Within r²SCAN+rVV10, the ligand transfer F* + TiCl4 → Cl* + TiFCl3, which hands Cl to a top Ti atom (originally bonded to 4 O and 2 F) on anatase TiO₂(101) after fluorination to 10.3 F nm⁻² (1.16 nm² supercell) is found to have a transition-state Bader charge of the reacting F atom of -0.69 e and a transition-state Bader charge of the reacting Cl atom of -0.52 e. An O atom (bonded to 3 In and 1 Zn; 3.60 Å from the defect) at interstitial H (charge -1; as H on metal; nearest metals Zn at 1.6 Å, Zn at 1.7 Å, In at 2.9 Å, In at 3.1 Å and Zn at 3.3 Å) in amorphous 2:1:3 indium-gallium-zinc oxide was studied in r2SCAN meta-GGA (remark: not checked against measurements; a learned potential made the glass; usually not the lowest form at this charge; without the cell's charged background, about 0.2 eV higher per unit of positive charge; with the core hole its sign may differ), where its initial-state ΔBE(O 1s) vs. the O mean in the defect-free film equals 0.20 eV and its defect-induced initial-state shift in the O 1s binding energy of the same atom equals -0.03 eV. Within ωB97M-V//r²SCAN+rVV10 with a CCSD(T) cluster correction, the reaction Si-H* + B2H6 → Si-B2H5* + H2 (ligand exchange on a hydrogen-ended surface) on H-passivated Si(100)-(2×1), each dimer atom bonded to one H (1.18 nm² supercell) (remark: not checked against measurements) is found to have an adsorption energy prior to reaction, negative for binding of -0.26 eV. Within r²SCAN+rVV10, HCl-adsorbed hydroxylated hexagonal La₂O₃(0001) (5.0 HCl nm⁻², rearranged OH termination) (1.20 nm² supercell) (remark: a rebuilt layer, which a real surface needn't reach) is found to have a Bader charge state (average net charge) of newly added H attached to 1 O of 0.58 e and a mean bonded H-O interatomic distance, added H attached to 1 O of 0.980 Å. A Zn atom (bonded to 3 O and 1 H; to 4 O without the defect; 1.75 Å from the defect) at interstitial H (charge -1; as H on metal; nearest metals Zn at 1.7 Å, Zn at 1.8 Å, Zn at 2.9 Å, In at 3.0 Å and Ga at 3.6 Å) in underdense amorphous InGaZnO₄ of density 5.24 g/cm³ was studied in r2SCAN meta-GGA (remark: not checked against measurements; a learned potential made the glass; usually not the lowest form at this charge; includes a lasting rearrangement of the glass; without the cell's charged background, about 0.2 eV higher per unit of positive charge; with the core hole its sign may differ), where its initial-state ΔBE(Zn 1s) vs. the Zn mean in the defect-free film equals 0.36 eV and its defect-induced initial-state shift in the Zn 1s binding energy of the same atom equals 0.17 eV. Within LAK on r²SCAN geometries, InAs (F-43m) at a substitutional Te doping level of 2.8×10²⁰ cm⁻³ (As-site dopant fraction x = 1.56%) (neutral dopants in a periodic supercell, lattice constants fixed at the undoped r2SCAN+rVV10 values, without SOC) (remark: the same calculation in HSE06 missed its lab check) is found to have a theoretical electron-induced band gap change in the pristine host (jellium model, equal carrier density) of -0.004 eV. Within rev-vdW-DF2//r²SCAN+rVV10, (cyclopentadienyl)tris(dimethylamido)hafnium adsorbed on a full inhibitor layer of trichloro(propyl)silane (bound by Si(nPr)Cl3 → SiC3H7Cl* + 2 Cl*; 1.3 per nm²) on clean Ru(0001) surface (surface cell area 1.57 nm²) (remark: not checked against measurements) is found to have a molecular adsorption energy, E(surface + molecule) − E(surface) − E(molecule) of -2.30 eV. HF₂⁻ attack on a GeH₃-SnH₃ cluster representing GeSn with Ge–Sn bond rupture in aqueous medium (direct reaction in 1 M etchant without forming an adduct, 3 extra explicit solvent waters) was studied in LC-ωPBE-D3(BJ)/SMD//B3LYP-D4 (remark: this method missed its lab check), where its effective activation Gibbs energy at 25 °C (maximum rise above the lowest preceding minimum, reactants included) equals 141.7 kJ mol⁻¹ and its per-bond log10 TST rate (rate in s⁻¹) for 1 M etchant at T = 25 °C equals -12.0. the aqueous cleavage of the Si-O bond of Si(CH3)3-OSiH3 (a cluster model of a low-k organosilicate) by HO2⁻ (keeping its O-O bond) (3 further explicit waters, etchant at 1 mol/L, associative path) was studied in ωB97M-V/SMD//B3LYP-D4 (remark: this method missed its lab check), where its electronic complexation energy (reactant complex minus separated reactants) equals -30.0 kJ mol⁻¹, its ΔE_elec of TS1 (Si-O formation) vs. separated reactants equals -4.8 kJ mol⁻¹, its electronic energy of the adduct intermediate relative to the separated reactants equals -16.0 kJ mol⁻¹, its relative electronic energy of TS2 (Si-O scission, separated reactants as zero) equals -6.0 kJ mol⁻¹ and its electronic energy ΔE of the product complex referenced to the free reactants equals -45.8 kJ mol⁻¹. The reaction O-H* + Hf(OtBu)4 → O-Hf(OtBu)3* + tBuOH (Hf(OtBu)4 = tetrakis(tert-butoxo)hafnium) at a full inhibitor layer of butanethiol (bound by BuSH + OH* → C4H9S* + H2O; 3.3 per nm²), less one molecule per cell, on amorphous HfO₂ film surface with an areal OH density of 6.7/nm² (10 Pa gas pressure, 1.19 nm² cell) was studied in transition-state theory on ωB97M-V//r²SCAN+rVV10 (remark: not checked against measurements; an unconfirmed saddle; one patch of a glass that a learned potential made; with estimated vibrations), where its log10 of the back-reaction rate constant in s⁻¹ at 250 °C equals 10.5 and its log10 of the reactive sticking coefficient at 250 °C equals -1.0. Within rev-vdW-DF2, AlH(CH₃)* → Al(CH₃)* + H* on the Al-terminated Al₃Ti(110) surface is found to have a stretched Al-H bond length in the TS geometry (bond breaking) of 2.33 Å, an abs(ν_imag) at the TS, rigid slab of 380 cm^-1, a net adsorbate charge at the transition state from Bader analysis of -0.76 e and a zero-point vibrational energy correction to the forward reaction barrier of -0.06 eV. A surface O atom (bonded to 2 H and Zn; donating 2 H bonds to O; 0.6 Å above the adsorbate-free surface's top heavy atom) beside reacted EtOH (split into C2H5O (on Zn) and H (on O)) on hydroxylated wurtzite ZnO(0001) surface with 5.6 OH per nm² in bridge sites (surface coverage 0.92 nm⁻²) was studied in r²SCAN on r²SCAN+rVV10 geometries (remark: the slab has an unscreened polarization field; other products may be lower), where its Bader charge on O in the ground state equals -1.34 e and its O Bader charge (core-hole state, incl. hole charge) equals -0.85 e. Within r²SCAN+rVV10, a gain peak (mostly the Si-O stretch of O bonded to Al and Si) in the infrared difference spectrum (after less before, reacting groups only, field normal to the surface, 20 cm-1 line width) of the step O-H* + SiMe3(NMe2) → O-SiMe3* + HNMe2 on amorphous Al₂O₃ surface model (OH coverage = 7.2 nm⁻²) (1.1 nm² surface cell) (remark: not checked against measurements; one small patch, and a learned potential made the glass; the product may have lower forms) is found to have an IR intensity gained per cell (single-line equivalent at equal height) of 160 km/mol. Within r²SCAN + harmonic transition-state theory, Si_2O≡Si dangling bond near the Si(001)/HfO₂ interface (0.4 Å into the Si from interface 1, the upper (001) face of Si against HfO2, total charge +1, reaction: among the atoms of Si-H + H in a bond of the channel, a step that breaks Si-H, Si-O and Si-H and forms Si-Si, Si-H, O-H and Hf-O) (remark: one path at one site in one model; a more direct path may be much lower; only H's modes are counted; no tunnelling; not checked against measurements) is found to have a forward H/D kinetic isotope effect at 125 °C of 2.5, a forward H/D kinetic isotope effect at 400 °C of 1.9, a hydrogen-to-deuterium isotope effect on the backward reaction rate at 125 °C of 4.8 and a hydrogen-to-deuterium isotope effect on the backward reaction rate at 400 °C of 2.6. An aluminum-on-silicon substitution (Al_Si) in α-quartz SiO₂ (#154) (charge 0, spin 1/2, about C1 symmetry, nucleus: Al with 4 O at 1.69 to 1.83 Å, part of the defect, 1.83 Å from the atom with the most spin) was studied in DD-PBE0 on HSE06 geometries (remark: HSE06, which gave the structure, may spread the hole too far), where its ²⁷Al CQ equals 15.9 MHz and its integrated spin magnetization in the atom's Voronoi volume equals -0.009 electrons. Within r²SCAN+rVV10, the reaction [C5H7O2]* + WCl5 → Cl* + [C5H7O2]WCl4 at a full inhibitor layer of acetylacetone (enol) (bound by Hacac + NH2* → C5H7O2* + NH3; 3.4 per nm²) on non-crystalline Si₃N₄ with 4.3 surface NH₂ and 4.3 surface NH per square nanometer (surface cell area 1.16 nm²) (remark: not checked against measurements; a higher saddle may lie on the way; from a constrained structure, not a true saddle; its edge-sharing tetrahedra may be unusually reactive; one patch of a glass that a learned potential made; the slab has a lower form) is found to have an apparent barrier (transition state vs. separated reactants) of 2.51 eV and an Ea from the adsorbed state of 4.21 eV.